Calculated properties

According to DFT-PBE, Al$_3$P$_2$Sb [P3m1, trigonal] (remark: without LO-TO splitting) has a highest phonon wavenumber at q = 0 (without LO–TO splitting) of 424 cm^-1. At the rev-vdW-DF2 level, PtPdSe$_3$S [P2$_1$, monoclinic] (under uniaxial strain of +1.5% in the [010] direction) shows an a-axis length of 5.811 Å, a lattice parameter b of 5.762 Å, a c lattice constant of 7.799 Å, a mass per unit volume of 7.256 g/cm3, a mean distance to the closest neighbouring atom of 2.381 Å and a shortest bond length from Pd to its first coordination sphere of 2.440 Å.